DFT results

Calculations on SrAg2O4 [I4_1/a] with r2SCAN meta-GGA yield a phonon free energy F_ph(50 K) of 59 meV per atom, a phonon free energy F_ph(100 K) of 57 meV per atom, a phonon free energy F_ph(200 K) of 46 meV per atom, a phonon free energy F_ph(298 K) of 27 meV per atom, a phonon free energy F_ph(600 K) of -69 meV per atom and a phonon free energy F_ph(1000 K) of -252 meV per atom.
Calculations on Ag4Ni3Sb2O10 [C2/m] with r2SCAN+U yield a phonon free energy F_ph(50 K) of 61 meV per atom, a phonon free energy F_ph(100 K) of 59 meV per atom, a phonon free energy F_ph(200 K) of 47 meV per atom, a phonon free energy F_ph(298 K) of 28 meV per atom, a phonon free energy F_ph(600 K) of -67 meV per atom and a phonon free energy F_ph(1000 K) of -250 meV per atom.
Calculations on AgCoRhF6 [P312] with r2SCAN+U yield a phonon free energy F_ph(50 K) of 49 meV per atom, a phonon free energy F_ph(100 K) of 46 meV per atom, a phonon free energy F_ph(200 K) of 32 meV per atom, a phonon free energy F_ph(298 K) of 9 meV per atom, a phonon free energy F_ph(600 K) of -102 meV per atom and a phonon free energy F_ph(1000 K) of -305 meV per atom.
Calculations on Mg6HfS8 [Fm-3m] with r2SCAN meta-GGA yield a phonon free energy F_ph(50 K) of 41 meV per atom, a phonon free energy F_ph(100 K) of 39 meV per atom, a phonon free energy F_ph(200 K) of 26 meV per atom, a phonon free energy F_ph(298 K) of 3 meV per atom, a phonon free energy F_ph(600 K) of -108 meV per atom and a phonon free energy F_ph(1000 K) of -315 meV per atom.
With r2SCAN meta-GGA, we obtain for Y4N2S3 [C2/m] a phonon free energy F_ph(50 K) of 48 meV per atom, a phonon free energy F_ph(100 K) of 46 meV per atom, a phonon free energy F_ph(200 K) of 33 meV per atom, a phonon free energy F_ph(298 K) of 11 meV per atom, a phonon free energy F_ph(600 K) of -96 meV per atom and a phonon free energy F_ph(1000 K) of -296 meV per atom.
Calculations on RbMoO(PO4)Cl [P4/nmm] with r2SCAN+U yield a phonon free energy F_ph(50 K) of 73 meV per atom, a phonon free energy F_ph(100 K) of 70 meV per atom, a phonon free energy F_ph(200 K) of 57 meV per atom, a phonon free energy F_ph(298 K) of 36 meV per atom, a phonon free energy F_ph(600 K) of -63 meV per atom and a phonon free energy F_ph(1000 K) of -248 meV per atom.
Calculations on CuAl5Se8 [C2] with r2SCAN meta-GGA yield a phonon free energy F_ph(50 K) of 37 meV per atom, a phonon free energy F_ph(100 K) of 33 meV per atom, a phonon free energy F_ph(200 K) of 15 meV per atom, a phonon free energy F_ph(298 K) of -13 meV per atom, a phonon free energy F_ph(600 K) of -140 meV per atom and a phonon free energy F_ph(1000 K) of -367 meV per atom.
With r2SCAN meta-GGA, we obtain for CoNi2 [Immm] a phonon free energy F_ph(50 K) of 39 meV per atom, a phonon free energy F_ph(100 K) of 37 meV per atom, a phonon free energy F_ph(200 K) of 25 meV per atom, a phonon free energy F_ph(298 K) of 2 meV per atom, a phonon free energy F_ph(600 K) of -110 meV per atom and a phonon free energy F_ph(1000 K) of -317 meV per atom.
With r2SCAN meta-GGA, we obtain for CaLa2S2F4 [I4/mmm] a phonon free energy F_ph(50 K) of 39 meV per atom, a phonon free energy F_ph(100 K) of 37 meV per atom, a phonon free energy F_ph(200 K) of 23 meV per atom, a phonon free energy F_ph(298 K) of 0.0 meV per atom, a phonon free energy F_ph(600 K) of -115 meV per atom and a phonon free energy F_ph(1000 K) of -326 meV per atom.
With r2SCAN meta-GGA, we obtain for 4H-barium ruthenium trioxide a phonon free energy F_ph(50 K) of 54 meV per atom, a phonon free energy F_ph(100 K) of 52 meV per atom, a phonon free energy F_ph(200 K) of 40 meV per atom, a phonon free energy F_ph(298 K) of 19 meV per atom, a phonon free energy F_ph(600 K) of -83 meV per atom and a phonon free energy F_ph(1000 K) of -275 meV per atom.
With r2SCAN+rVV10, we obtain for NaDySe2 [R-3m] a phonon free energy F_ph(50 K) of 24 meV per atom, a phonon free energy F_ph(100 K) of 19 meV per atom, a phonon free energy F_ph(200 K) of -4 meV per atom, a phonon free energy F_ph(298 K) of -38 meV per atom, a phonon free energy F_ph(600 K) of -188 meV per atom and a phonon free energy F_ph(1000 K) of -446 meV per atom.
With r2SCAN meta-GGA, we obtain for CaAlGeF [P4/nmm] a phonon free energy F_ph(50 K) of 39 meV per atom, a phonon free energy F_ph(100 K) of 37 meV per atom, a phonon free energy F_ph(200 K) of 22 meV per atom, a phonon free energy F_ph(298 K) of -2 meV per atom, a phonon free energy F_ph(600 K) of -118 meV per atom and a phonon free energy F_ph(1000 K) of -331 meV per atom.